Computed values

* In-Zn-O in the amorphous phase (In:Zn at. ratio 5:1), In atom (bonded to 5 O and 1 H; to 5 O without the defect; 2.00 Å from the defect) at an O vacancy with one H 4.1 Å away (charge +1; as H on metal; the missing O was bonded to 4 In; the metals nearest to the vacant site are In at 2.2 Å, In at 2.3 Å, In at 2.5 Å, In at 2.7 Å and Zn at 2.9 Å): HSE06 on r2SCAN geometries (remark: such values missed their lab check, which had only other elements; a learned potential made the glass) ¹¹⁵In quadrupole coupling C_Q (eQV_zz/h) -64 MHz